Computed values

| Compound | Symmetry | Theory | Elastic constant C13 [GPa] | Elastic constant C33 [GPa] | Elastic constant C44 [GPa] | Drude plasma energy (mean over directions) [eV] | Drude plasma energy (in the basal plane) [eV] | Drude plasma energy (along c) [eV] |
|---|---|---|---|---|---|---|---|---|
| Lu₂Ga | I4/mmm | DFT (PBEsol) | 49.33 | 103.5 | 62.47 | 3.501 | 3.986 | 2.233 |